LaSbSe in Imm2; r2SCAN+rVV10; position of the reflectivity dip 470 nm; dip reflectance 27 %
MgLaB in Cmcm; r2SCAN meta-GGA; position of the reflectivity dip 400 nm; dip reflectance 47 %
Ga10CoLa2 in I4/mmm; r2SCAN meta-GGA; position of the reflectivity dip 450 nm; dip reflectance 54 %
PtTa2Se2S4 in C2/m; r2SCAN+rVV10; position of the reflectivity dip 700 nm; dip reflectance 28 %
AgCuSc2 in P4/mmm; r2SCAN meta-GGA; position of the reflectivity dip 490 nm; dip reflectance 30 %
CdDy2Ge2 in P4/mbm; r2SCAN meta-GGA; position of the reflectivity dip 690 nm; dip reflectance 44 %
Gd2SbI2 in P-3m1; r2SCAN+rVV10; position of the reflectivity dip 500 nm; dip reflectance 16 %
Ti6CTe in R-3m; r2SCAN meta-GGA; position of the reflectivity dip 720 nm; dip reflectance 53 %
AuPdHf in C2/m; r2SCAN meta-GGA; position of the reflectivity dip 680 nm; dip reflectance 35 %
Sr3Mn2MoO9 in P-3m1; r2SCAN+U; position of the reflectivity dip 520 nm; dip reflectance 15 %
PtRh2La2Si3 in Amm2; r2SCAN meta-GGA; position of the reflectivity dip 480 nm; dip reflectance 38 %
Ir2YSi4 in Pnma; r2SCAN meta-GGA; position of the reflectivity dip 740 nm; dip reflectance 39 %
ScNi4Zn in F-43m; r2SCAN meta-GGA; position of the reflectivity dip 390 nm; dip reflectance 42 %
Pd4YLa in F-43m; r2SCAN meta-GGA; position of the reflectivity dip 490 nm; dip reflectance 50 %
BiAgLa2 in P4/mmm; r2SCAN+rVV10; position of the reflectivity dip 500 nm; dip reflectance 40 %
AlPdLaGe2 in I-4m2; r2SCAN meta-GGA; position of the reflectivity dip 610 nm; dip reflectance 48 %